{"compound": "bare Mo(110) versus amorphous Ta2O5 with 4.7 OH per nm²", "system": "initial uptake of MoO2Cl2 after the inhibitor ethanol (100 Pa; a layer with a one-molecule gap in each cell wherever it stays), precursor at 10 Pa", "method": "transition-state theory on r²SCAN+rVV10 (no better than guessing on published processes)", "remark": "this method missed its lab check on sticking probabilities; first steps on ideal surfaces, not a film's selectivity; one patch of a glass that a learned potential made; the limits are for a further step that takes 1 s or no time; the slab has a lower form; this approach missed its lab check on selectivity; uptake on Mo(110) is rough; uptake on Ta2O5 is rough", "minimum log10 ratio of the uptake rate on Mo(110) to that on Ta2O5 at 250 °C": 0.0, "minimum log10 ratio of the uptake rate on Mo(110) to that on Ta2O5 at 400 °C": 0.2, "upper limit of log10 of the uptake rate on Mo(110) over that on Ta2O5 at 250 °C": 1.3, "upper limit of log10 of the uptake rate on Mo(110) over that on Ta2O5 at 400 °C": 1.5}